Computed values

Q: What does hybrid DFT (HSE06) give for the (010) face of BaSnS3 (#62) (t_film = 5.9 Å)?
A: The valence band maximum below the vacuum level is 6.2 eV.